First-principles data

According to rev-vdW-DF2, HiPr-amd adsorbed on Si-terminated NiSi2(111) (HiPr-amd: N,N'-diisopropylacetamidine) has a change in zero-point energy upon adsorption of 0.07 eV, an adsorbate net charge from Bader charge analysis of -0.11 e, a work function change upon adsorption at one adsorbate per 1.54 nm² of -1.39 eV and a highest adsorbate normal-mode frequency (harmonic approximation) of 3170 cm^-1.
At the rev-vdW-DF2 level, AlH2(1,1,1,5,5,5-hexafluoro-2,4-pentanedionate) on the Cu(111) surface (hfac: hexafluoroacetylacetonate) (remark: a bond is so stretched that an adsorbate may be little more than its pieces) shows a change in zero-point energy upon adsorption of -0.05 eV, an adsorbate net charge from Bader charge analysis of 0.07 e, a work function change upon adsorption at one adsorbate per 1.41 nm² of -0.16 eV and a highest adsorbate normal-mode frequency (harmonic approximation) of 3156 cm^-1.
At the rev-vdW-DF2 level, CH3CHCH2 adsorbed on Al-terminated γ-TiAl(110) shows a change in zero-point energy upon adsorption of 0.02 eV, an adsorbate net charge from Bader charge analysis of -0.07 e, a work function change upon adsorption at one adsorbate per 1.37 nm² of -0.37 eV and a highest adsorbate normal-mode frequency (harmonic approximation) of 3123 cm^-1.
According to rev-vdW-DF2, H2O* on Ru(0001) has a change in zero-point energy upon adsorption of 0.07 eV, an adsorbate net charge from Bader charge analysis of 0.03 e, a work function change upon adsorption at one adsorbate per 1.02 nm² of -0.50 eV and a highest adsorbate normal-mode frequency (harmonic approximation) of 3609 cm^-1.
According to rev-vdW-DF2, adsorbed CH3OH on Si-terminated TaSi2(10-12) has a change in zero-point energy upon adsorption of 0.05 eV, an adsorbate net charge from Bader charge analysis of -0.04 e, a work function change upon adsorption at one adsorbate per 1.53 nm² of -0.56 eV and a highest adsorbate normal-mode frequency (harmonic approximation) of 3501 cm^-1.
At the rev-vdW-DF2 level, Ti(CH3)2Cp2 adsorbed on Si-terminated C49-TiSi2(021) (axes a < c < b) shows a change in zero-point energy upon adsorption of 0.03 eV, an adsorbate net charge from Bader charge analysis of -0.31 e, a work function change upon adsorption at one adsorbate per 1.9 nm² of -1.10 eV and a highest adsorbate normal-mode frequency (harmonic approximation) of 3166 cm^-1.
At the rev-vdW-DF2 level, HI adsorbed on IrAl(110) exposing both Al and Ir atoms shows a change in zero-point energy upon adsorption of 0.03 eV, an adsorbate net charge from Bader charge analysis of 0.17 e, a work function change upon adsorption at one adsorbate per 1.02 nm² of -0.66 eV and a highest adsorbate normal-mode frequency (harmonic approximation) of 2004 cm^-1.
At the rev-vdW-DF2 level, AlCl3 adsorbed on Mo(111) shows a change in zero-point energy upon adsorption of 0.01 eV, an adsorbate net charge from Bader charge analysis of -0.66 e, a work function change upon adsorption at one adsorbate per 1.2 nm² of 0.38 eV and a highest adsorbate normal-mode frequency (harmonic approximation) of 337 cm^-1.